## clean amorphous InGaZnO4 surface, etch step (*Cl)(*O)2ZnCl → the surface without it + ZnCl2(g) (ZnCl2 leaving; once the site has reacted with 2 HCl), simulation cell with a 1.16 nm² cross-section parallel to the surface
ωB97M-V//r2SCAN+rVV10 results
remark: not checked against measurements; one patch of a glass that a learned potential made; the products lie above the transition state; the saddle covers only part of the step
activation energy: 0.00 eV

## neutral Ru atom interacting with a neutral Sn atom in vacuum, lowest electronic state found, relative to the separated-atom limit
scalar-relativistic ωB97M-V results
remark: not checked against measurements
interatomic potential at 1.4 Å: 43.72 eV
interatomic potential at 1.5 Å: 27.58 eV
interatomic potential at 1.6 Å: 16.91 eV
interatomic potential at 1.8 Å: 5.059 eV
interatomic potential at 2 Å: 0.013 eV
interatomic potential at 2.2 Å: -1.778 eV

## substrate-free Hf0.5Zr0.5O2 film with a thickness of 5 cation layers, cut parallel to the (111) plane of the polar Pca21 crystal, P ∥ c, alt. Hf/Zr planes, O swapped for NH on both sides, 2 per side per 45 Å²
r2SCAN+rVV10 results
remark: the same calculation in HSE06 missed its lab check; sensitive to the arrangement of H; the k-mesh can miss a band edge
E_vac − E_VBM(bulk) at the positive polar surface: 5.43 eV
ionization energy from the bulk VBM at the negative polar surface: 6.92 eV

## amorphous Al2O3 with 7.2 OH per 100 Å² of surface, reaction Mo(CO)6 → Mo(CO)5* + CO at a full inhibitor layer of ethanol (bound by EtOH + OH* → C2H5O* + H2O; 5.4 per nm²), less one molecule per cell,, cell footprint 1.11 nm²
optB88-vdW//r2SCAN+rVV10 results
remark: not checked against measurements; one patch of a glass that a learned potential made; the separated products may be too high; the slab has a lower form
ΔE_rxn (separated reactants → separated products): 1.92 eV

## amorphous SiO2 with 4.1 OH per nm², tricarbonyl(trimethylenemethane)ruthenium adsorbed on a full inhibitor layer of CF3COOH (bound by CF3COOH + OH* → C2O2F3* + H2O; 3.4 per nm²), 1.45 nm² cell
transition-state theory on rev-vdW-DF2//r2SCAN+rVV10 results
remark: not checked against measurements; one patch of a glass that a learned potential made; the slab has a lower form; with estimated vibrations
log10(k_des/s⁻¹) for molecular desorption at 150 °C: 12.9

## planar fault with fault vector ≈ [0.65 -0.65 0.5] obtained by relaxing the 1/2[1 -1 1](1 1 0) APB in CsCl-type OsAl
r²SCAN results
remark: it slid to another displacement vector as it relaxed
excess volume divided by interface area, δV: 0.17 Å
minimum Al-Al internuclear distance: 2.89 Å
shortest aluminum-osmium distance: 2.54 Å
minimum Os-Os internuclear distance: 2.64 Å

## Cu(111) with 1.1×10¹⁴ cm⁻² I adsorbed on the terrace, etch step *CuI + *I → CuI2(g) (the Cu is an adatom, and takes I from the terrace), simulation cell with a 0.88 nm² cross-section parallel to the surface
r2SCAN+rVV10 results
remark: not checked against measurements; the open-shell product is less sure
E_rxn to the isolated products: 3.78 eV
reaction energy of the product desorption step: 3.95 eV

## reactant complex of the gas-phase protolysis Co(tmeda)Cl2 + CH3OH → Co(tmeda)(CH3O)Cl + HCl, quartet; tmeda: tetramethylethylenediamine
r2SCAN-D4//ωB97X-D3(BJ) results
remark: not checked against measurements
enthalpy relative to the separated reactants at 298 K: -44.8 kJ mol⁻¹

## S in place of one Si atom 3.0 Å below the Si-terminated NiSi2(111) surface
rev-vdW-DF2 results
vertical offset of S above the highest atoms of the clean substrate: -3.13 Å
deviation of the sulfur atom from the regular lattice position: 0.09 Å
shortest d(S–Ni): 2.36 Å
shortest d(S–Si): 2.72 Å
AIM atomic charge q_S: -0.52 e
largest host-lattice atomic displacement u_max: 0.12 Å

## bare Ru(0001), (2,4-dimethylpentadienyl)(ethylcyclopentadienyl)ruthenium adsorbed on a full inhibitor layer of butanal (bound by butanal → C4H7O* + ½ H2; 3.8 per nm²), less one molecule per cell,, 1.57 nm² cell
optB88-vdW//r2SCAN+rVV10 results
remark: not checked against measurements
adsorption energy for molecular (undissociated) adsorption, negative if favorable: -0.97 eV

## wurtzite GaN with 12.5% Sc on the cation sublattice, stress-free, single Ga42Sc6N48 special quasirandom structure, collective polarization reversal through the hexagonal-BN-like intermediate
GGA-PBEsol results
remark: not checked against measurements
switching barrier Eb: 352.4 meV per formula unit
E_reversed − E_initial (dopants fixed in place): 0.6 meV per formula unit

## the (101)[010] symmetric tilt grain boundary in C11b WSi2, pulled along its normal at 0 K with the lateral lattice held, 24-site bicrystal 3.2 Å across at its narrowest with boundaries 12 Å apart, 450 eV cutoff
RPBE results
remark: not checked against measurements; usually a few % past an instability
ideal tensile strength σ_max (peak normal stress): 34.8 GPa